Computed values

| Crystal | Case | Functional | Remark | Result |
|---|---|---|---|---|
| gaseous Mn(OH)(hfac) | name: (hexafluoroacetylacetonato)(hydroxo)manganese | B2GP-PLYP-D3(BJ)//ωB97X-D3(BJ) | not checked against measurements; spin-contaminated; an electronic state is unsure | IP_vert 10.31 eV |
| gaseous La(SiMe3)Cl2 | name: dichloro(trimethylsilyl)lanthanum | CCSD(T)//ωB97X-D3(BJ) | not checked against measurements | IP_vert 7.72 eV; adiabatic ionization potential 6.96 eV; vertical electron affinity (VEA) 0.81 eV; adiabatic electron affinity (rearranged anion) 1.31 eV; vertical detachment energy of the isomerized anion 1.56 eV |
| gaseous V(NtBu)H3 | name: (tert-butylimido)trihydridovanadium | B2GP-PLYP-D3(BJ)//ωB97X-D3(BJ) | not checked against measurements; the double hybrid and the other functionals disagree | IP_vert 10.65 eV |
| gaseous Zr(NH2)3(NMe2) | name: triamido(dimethylamido)zirconium | CCSD(T)//ωB97X-D3(BJ) | not checked against measurements | IP_vert 8.14 eV; adiabatic ionization potential 7.22 eV |